Simulation summary

Formula  System  Functional  Remark  Result
dehydrated a-SiO2 surface carrying free OH groups (1.4 per nm²) alongside strained, exposed Si atoms  C atom (bonded to 3 H and C; one of 2 alike) of intact adsorbed acetylacetone (enol), adsorbed at an areal density of 0.69/nm²  r2SCAN+rVV10  one small patch, and a learned potential made the glass; the surface is metastable, as it has a lower form; at best metastable, as a reacted form is lower  bond length C-H 1.09 Å; bond length C-C 1.48 Å; height above the adsorbate-free surface's top heavy atom 1.0 Å
hydroxylated monoclinic HfO2(-111), with 2.3 terminal OH and 2.3 bridging OH per nm²  C atom (bonded to 3 H and C; one of 2 alike) of intact adsorbed AlMe2(OiPr), coverage 0.76 per nm²  r2SCAN+rVV10  -  bond length C-H 1.09 Å; bond length C-C 1.52 Å; height above the adsorbate-free surface's top heavy atom 1.8 Å
hydroxylated (0001) surface of α-Al2O3 with a bridging OH density of 15.3 nm⁻²  C atom (in C3H8AlO2; bonded to H, O and 2 C) of the adsorbed product of the step O-AlMe(OiPr)* + H2O → O-Al(OH)(OiPr)* + CH4 (earlier: AlMe2(OiPr) monomer binds at O-H and loses Me as CH4), adsorbed at an areal density of 0.73/nm²  r2SCAN+rVV10  the product may have lower forms  bond length C-H 1.11 Å; bond length C-O 1.40 Å; shortest bond length C-C 1.52 Å; longest bond length C-C 1.53 Å; height above the adsorbate-free surface's top heavy atom 3.4 Å
adsorbate-free Mo(110)  C atom (bonded to H, 2 C and Hf; one of 5 alike) of intact adsorbed HfCp(NMe2)3, adsorbed at an areal density of 0.89/nm²  r2SCAN+rVV10  -  bond length C-H 1.08 Å; shortest bond length C-C 1.41 Å; longest bond length C-C 1.42 Å; bond length C-Hf 2.61 Å; height above the adsorbate-free surface's top heavy atom 5.3 Å